First-principles data

Task: estimate the r2SCAN+rVV10 result for C$_9$H$_{10}$O$_3$ (space group No. 4).
Answer: conduction-band effective mass 2.10 m0

Q: What does r2SCAN+U give for MnZnMg$_{14}$O$_{16}$ (space group No. 123)?
A: The conduction-band effective mass is 0.37 m0.

Task: estimate the r²SCAN result for Ag$_3$SbF$_{12}$ (space group No. 2).
Answer: conduction-band effective mass 0.71 m0

Task: estimate the r2SCAN+U result for VLiHP$_2$O$_7$ (space group No. 2).
Answer: conduction-band effective mass 0.57 m0

Q: What does r²SCAN give for NaAg(NO3)2 (space group C2/c)?
A: The conduction-band effective mass is 1.80 m0.

Task: estimate the r²SCAN result for ErTaO4 (space group C2/c).
Answer: conduction-band effective mass 1.60 m0

Q: What does r2SCAN+rVV10 give for RbCsAs$_2$S$_4$ (space group No. 5)?
A: The conduction-band effective mass is 0.83 m0.

Q: What does r²SCAN give for InBaIO$_6$ (space group No. 149)?
A: The conduction-band effective mass is 0.55 m0.

Task: estimate the r²SCAN result for Pd$_2$BaF$_8$ (space group No. 12).
Answer: conduction-band effective mass 3.00 m0

Q: What does r2SCAN+rVV10 give for UTl$_3$Sb$_3$S$_8$ (space group No. 166)?
A: The conduction-band effective mass is 0.23 m0.

Task: estimate the r2SCAN+rVV10 result for YCeLi$_2$Te$_4$ (space group No. 10).
Answer: conduction-band effective mass 0.53 m0

Q: What does r2SCAN+rVV10 give for Ga$_2$TeS$_2$ (space group No. 109)?
A: The conduction-band effective mass is 0.43 m0.

Task: estimate the r2SCAN+rVV10 result for C$_5$H$_{13}$KN$_2$O$_9$P$_2$ (space group No. 2).
Answer: conduction-band effective mass 3.00 m0

Q: What does r2SCAN+rVV10 give for SnSr$_2$S$_3$ (space group No. 15)?
A: The conduction-band effective mass is 0.38 m0.

Q: What does r2SCAN+U give for MnBiO$_3$ (space group No. 14)?
A: The conduction-band effective mass is 1.10 m0.

Task: estimate the r2SCAN+U result for NiLiCs$_2$F$_6$ (space group No. 12).
Answer: conduction-band effective mass 35.00 m0

Q: What does r2SCAN+rVV10 give for ThPdBaSe$_3$ (space group No. 63)?
A: The conduction-band effective mass is 1.50 m0.

Q: What does r2SCAN+rVV10 give for C8H14ClGaN6S2 (space group P-1)?
A: The conduction-band effective mass is 4.10 m0.

Task: estimate the r²SCAN result for WSb$_2$O$_6$ (space group No. 41).
Answer: conduction-band effective mass 1.70 m0

Task: estimate the r2SCAN+U result for SrBi4Fe5O15 (space group P1).
Answer: conduction-band effective mass 1.70 m0

Q: What does r²SCAN give for Li$_4$SiSe$_4$ (space group No. 63)?
A: The conduction-band effective mass is 0.61 m0.

Task: estimate the r2SCAN+rVV10 result for NbCu$_2$AgSe$_4$ (space group No. 111).
Answer: conduction-band effective mass 1.10 m0

Q: What does r²SCAN give for SrHF$_3$ (space group No. 14)?
A: The conduction-band effective mass is 0.57 m0.

Task: estimate the r²SCAN result for KHfS2F (space group P21/m).
Answer: conduction-band effective mass 0.77 m0

Task: estimate the r2SCAN+rVV10 result for TaCuLi2Se4 (space group P-42m, No. 111).
Answer: conduction-band effective mass 0.92 m0

Task: estimate the r²SCAN result for Zn$_4$Ca$_8$Ge$_5$Si$_3$O$_{28}$ (space group No. 1).
Answer: conduction-band effective mass 0.44 m0

Q: What does r2SCAN+rVV10 give for MgSe2 (space group P63/mmc)?
A: The conduction-band effective mass is 0.15 m0.

Q: What does r2SCAN+rVV10 give for C$_{16}$H$_{28}$Cl$_2$N$_4$PdS$_2$ (space group No. 2)?
A: The conduction-band effective mass is 1.30 m0.

Task: estimate the r2SCAN+U result for VTa$_2$Ra$_3$O$_9$ (space group No. 164).
Answer: conduction-band effective mass 1.30 m0

Q: What does r2SCAN+rVV10 give for VRb$_2$S$_3$ (space group No. 12)?
A: The conduction-band effective mass is 3.30 m0.

Task: estimate the r²SCAN result for PuPd$_2$O$_6$ (space group No. 162).
Answer: conduction-band effective mass 11.00 m0

Task: estimate the r2SCAN+rVV10 result for AuRbGeSe$_3$ (space group No. 12).
Answer: conduction-band effective mass 0.45 m0